Computed values

MoNaSi2O6 in C2/c was studied in HSE06 hybrid DFT, where its theoretical least direct gap equals 4.01 eV and its density equals 4.00 g/cm³.
Within HSEsol, beta-HfNBr is found to have a theoretical least direct gap of 3.42 eV and a density of 8.02 g/cm³.
Within HSE06 hybrid DFT, HfEuO3 in R-3c is found to have a theoretical least direct gap of 2.30 eV.
Within HSE06 hybrid DFT, Tl3CO3F in P63/m is found to have a theoretical least direct gap of 4.00 eV.
RbTlMg2F6 in Fm-3m was studied in r2SCAN0, where its theoretical least direct gap equals 7.63 eV, its density equals 5.66 g/cm³ and its energy above competing phases equals 3 meV/atom.
Within r2SCAN+D3, Ta3SI4Br3 in P3m1 is found to have a theoretical least direct gap of 0.80 eV.
Within HSE06 hybrid DFT, SrS2O6 in P21/c is found to have a theoretical least direct gap of 7.44 eV.
NbNa4S2F3 in P3m1 was studied in HSE06+D3, where its theoretical least direct gap equals 2.25 eV, its density equals 3.65 g/cm³ and its energy above competing phases equals 17 meV/atom.